{"formula": "pristine (100) surface of TiN", "case": "reaction WCl5 → WCl4* + Cl* at a full inhibitor layer of acetylacetone (enol) (bound by Hacac → C5H7O2* + ½ H2; 3.4 per nm²), less one molecule per cell,, cell footprint 1.78 nm²", "xc": "rev-vdW-DF2//r²SCAN+rVV10", "remark": "not checked against measurements; from a constrained structure, not a true saddle", "transition-state energy referenced to the reactants at infinite separation [eV]": -2.27, "activation barrier from the adsorbed state [eV]": 0.02, "transition-state energy difference between the inhibited and uninhibited surfaces (inhibited − uninhibited, each at its best site) [eV]": 1.99}
{"formula": "methylated amorphous SiO2 as a model for SiOCH, with 2.8 Si–CH3 nm⁻² and 1.4 OH nm⁻²", "case": "reaction C-H* + RuO4 → C-(RuO4·H)* at a full inhibitor layer of (dimethylamino)trimethylsilane (bound by SiMe3(NMe2) + H* → SiC3H9* + C2H7N; 0.7 per nm²), cell footprint 1.45 nm²", "xc": "optB88-vdW//r²SCAN+rVV10", "remark": "not checked against measurements; one patch of a glass that a learned potential made; the slab may have a lower form", "transition-state energy referenced to the reactants at infinite separation [eV]": 0.70, "activation barrier from the adsorbed state [eV]": 1.40, "transition-state energy difference between the inhibited and uninhibited surfaces (inhibited − uninhibited, each at its best site) [eV]": 0.02, "ΔE, separated reactants → adsorbed products [eV]": -0.75}
{"formula": "non-crystalline Si3N4 with 4.3 surface NH2 and 4.3 surface NH per square nanometer", "case": "reaction N-H* + BCl3 → N-BCl2* + HCl, cell footprint 1.16 nm²", "xc": "ωB97M-V//r²SCAN+rVV10 with a CCSD(T) cluster correction", "remark": "r2SCAN+rVV10 missed its lab check on barriers; its edge-sharing tetrahedra may be unusually reactive; one patch of a glass that a learned potential made; the slab has a lower form", "transition-state energy referenced to the reactants at infinite separation [eV]": -1.22}
{"formula": "clean (0001) facet of Ru", "case": "reaction Ru(EtCp)2 → C14H17Ru* + H* (by C-H scission; Ru(EtCp)2 = bis(ethylcyclopentadienyl)ruthenium) at a full inhibitor layer of pyridine (bound by pyridine → pyridine*; 2.5 per nm²), cell footprint 1.57 nm²", "xc": "rev-vdW-DF2//r²SCAN+rVV10", "remark": "not checked against measurements; other bonds change too; the inhibitors move aside, over an unknown barrier", "transition-state energy referenced to the reactants at infinite separation [eV]": 0.51, "activation barrier from the adsorbed state [eV]": 1.30, "transition-state energy difference between the inhibited and uninhibited surfaces (inhibited − uninhibited, each at its best site) [eV]": 2.34, "ΔE, separated reactants → adsorbed products [eV]": -0.18}
{"formula": "hydroxylated m-HfO2(-111) with 2.3 terminal and 2.3 bridging OH groups per nm²", "case": "reaction O-H* + SiH3(NSi2H6) → O-SiH3* + disilazane (first ligand exchange), cell cross-section 1.31 nm² parallel to the surface", "xc": "HSE06-D3(BJ)//r²SCAN+rVV10", "remark": "r2SCAN+rVV10 missed its lab check on barriers; other bonds change too", "apparent barrier referenced to separated reactants [eV]": -0.89, "activation energy of the reverse reaction starting from the adsorbed products [eV]": 0.30, "overall energy barrier including desorption (largest rise from any state to a later one) [eV]": 0.64}
{"formula": "clean (110) facet of Mo", "case": "reaction MoO2Br2 → MoO2Br* + Br* at a full inhibitor layer of acetic acid (bound by AcOH → C2H3O* + O* + ½ H2; 3.9 per nm²), less one molecule per cell,, cell footprint 1.54 nm²", "xc": "rev-vdW-DF2//r²SCAN+rVV10", "remark": "not checked against measurements; an unconfirmed saddle", "transition-state energy referenced to the reactants at infinite separation [eV]": -2.15, "activation barrier from the adsorbed state [eV]": 0.49}
{"formula": "clean (110) facet of W", "case": "reaction Hf(NEtMe)4 → C12H31HfN4* + H* (by C-H scission; Hf(NEtMe)4 = tetrakis(ethylmethylamido)hafnium) at a full inhibitor layer of bis(dimethylamino)dimethylsilane (bound by SiMe2(NMe2)2 → SiC4H12N* + C2H6N*; 1.3 per nm²), cell footprint 1.48 nm²", "xc": "rev-vdW-DF2//r²SCAN+rVV10", "remark": "not checked against measurements; an unconfirmed saddle", "transition-state energy referenced to the reactants at infinite separation [eV]": 1.02, "activation barrier from the adsorbed state [eV]": 1.75, "transition-state energy difference between the inhibited and uninhibited surfaces (inhibited − uninhibited, each at its best site) [eV]": 3.84}
{"formula": "glassy Ta2O5", "case": "reaction Ta-O + NH3 → Ta-NH2 + H-O of one molecule with one Ta-O bond, mean value for 3 representative bonds", "xc": "r²SCAN+rVV10", "remark": "barely checked against measurements; a learned potential made the glass; probably about 0.2 eV too low, to judge by coupled cluster on molecules; the search is unsure in glasses with a metal; at some sites the attacked bond doesn't fully break; at some sites a higher saddle may lie on the way", "reaction barrier measured from the free molecule and the empty glass [eV]": 1.67}
{"formula": "glassy CaMgSi2O6", "case": "reaction Si-O + H2O → Si-OH + H-O of one molecule with one Si-O bond, at one 1.91 Å bond selected for low product energy, attacked Si coordinated by 5 O, leaving O by 2 Si and 1 Mg, its other bonds at 93° and 138° to the breaking bond", "xc": "rev-vdW-DF2 on r²SCAN+rVV10 geometries", "remark": "barely checked against measurements; a learned potential made the glass; other bonds change too; probably about 0.2 eV too low, to judge by coupled cluster on molecules; the search is unsure in glasses with a metal; the highest of 2 saddles", "reaction barrier measured from the free molecule and the empty glass [eV]": 0.51}
{"formula": "clean (111) facet of Cu", "case": "reaction [C2H2O2]H* + RuO4 → [C2H2O2]ORuO2(OH)* at a full inhibitor layer of acetic acid (bound by AcOH → C2H3O2* + ½ H2; 6.7 per nm²), cell footprint 1.48 nm²", "xc": "optB88-vdW//r²SCAN+rVV10", "remark": "not checked against measurements; from a constrained structure, not a true saddle", "transition-state energy referenced to the reactants at infinite separation [eV]": -0.47}
{"formula": "hydroxylated m-ZrO2(-111) with 4.5 × 10¹⁴ bridging OH/cm²", "case": "reaction O-H* + Si(nPr)(OMe)3 → O-Si(nPr)(OMe)2* + MeOH (Si(nPr)(OMe)3 = trimethoxy(propyl)silane), cell footprint 1.33 nm²", "xc": "HSE06-D3(BJ)//r²SCAN+rVV10", "remark": "r2SCAN+rVV10 missed its lab check on barriers", "transition-state energy referenced to the reactants at infinite separation [eV]": -1.95}
{"formula": "amorphous Al2O3 with 7.2 OH per nm²", "case": "reaction O-H* + MoCl5 → O-MoCl4* + HCl at a full inhibitor layer of dichlorodimethylsilane (bound by SiMe2Cl2 + H* → SiC2H6Cl* + HCl; 3.6 per nm²), 1.11 nm² cell", "xc": "rev-vdW-DF2//r²SCAN+rVV10", "remark": "not checked against measurements; from a constrained structure, not a true saddle; one patch of a glass that a learned potential made; the slab has a lower form", "transition-state energy referenced to the reactants at infinite separation [eV]": 4.28, "activation barrier from the adsorbed state [eV]": 4.74, "transition-state energy difference between the inhibited and uninhibited surfaces (inhibited − uninhibited, each at its best site) [eV]": 5.29}
{"formula": "amorphous GeS2", "case": "reaction Ge-S + HF → Ge-F + H-S of one molecule with one Ge-S bond, mean over 3 typical bonds", "xc": "r²SCAN+rVV10", "remark": "barely checked against measurements; a learned potential made the glass; probably about 0.2 eV too low, to judge by coupled cluster on molecules", "reaction barrier measured from the free molecule and the empty glass [eV]": 0.94, "barrier to reaction from the molecule's energetically most favourable state beside the bond [eV]": 1.06}
{"formula": "disordered RuO2 layer on Ru(0001), with 3.8 OH per nm² (a model of ruthenium's native oxide)", "case": "reaction [C4H9S]* + Ru(tmm)(CO)3 → [C4H9S]Ru(tmm)(CO)2* + CO (Ru(tmm)(CO)3 = tricarbonyl(trimethylenemethane)ruthenium) at a full inhibitor layer of butanethiol (bound by BuSH + OH* → C4H9S* + H2O; 3.8 per nm²), 1.57 nm² cell", "xc": "rev-vdW-DF2//r²SCAN+rVV10", "remark": "not checked against measurements; its electronic state is in doubt; one patch of a glass that a learned potential made", "transition-state energy referenced to the reactants at infinite separation [eV]": 1.42, "activation barrier from the adsorbed state [eV]": 1.96, "ΔE, separated reactants → adsorbed products [eV]": 1.38, "energy of the separated products relative to the separated reactants [eV]": 1.47}
{"formula": "hydrogenated amorphous silicon carbonitride (SiCN:H) with 39% H (modelled as Si36N22C28H54)", "case": "reaction Si-CH3 + HCl → Si-Cl + CH4 of one molecule with one Si-CH3 bond, at one 1.87 Å bond picked as typical, with the attacked Si bonded to 4 C, and the leaving C to 3 H and 1 Si at angles of 111°, 111° and 112° to the bond", "xc": "PBE0-D3(BJ) on r²SCAN+rVV10 geometries", "remark": "barely checked against measurements; the glass is a bond-switching model; probably about 0.2 eV too low, to judge by coupled cluster on molecules; a higher saddle may lie on the way", "reaction barrier measured from the free molecule and the empty glass [eV]": 1.46, "barrier to reaction from the molecule's energetically most favourable state beside the bond [eV]": 2.08}
{"formula": "a-SiOCN (11 at.% H, Si40O40N18C10H14 supercell)", "case": "reaction Si-C + H2 → Si-H + H-C of one molecule with one Si-C bond, at one 1.98 Å Si–C linkage selected for a low-energy final state, target Si bonded to 3 O and 1 C, leaving C to 2 H and 2 Si, with Si–C–X angles of 101°, 102° and 140°", "xc": "r²SCAN+rVV10", "remark": "barely checked against measurements; the glass is a bond-switching model; other bonds change too; probably about 0.2 eV too low, to judge by coupled cluster on molecules", "reaction barrier measured from the free molecule and the empty glass [eV]": 1.99, "barrier to reaction from the molecule's energetically most favourable state beside the bond [eV]": 2.12}